According to r2SCAN+rVV10, the band of the bend of NH bonded to Mo and N (mixed with the rock of NH2 bonded to N; the higher in wavenumber of 2 such; one mode per cell) at the reacting site after the step O-MoCl4* + N2H4 → O-MoCl3(NHNH2)* + HCl (earlier: MoCl5 binds at O-H and loses Cl as HCl) on α-cristobalite SiO₂(101) slab bearing 4.9 single silanols (≡Si-OH) per square nanometer of surface (cell area 1.6 nm²) (remark: such values missed their lab check in r2SCAN+rVV10; the product may have lower forms) has a harmonic wavenumber of 1488 cm-1.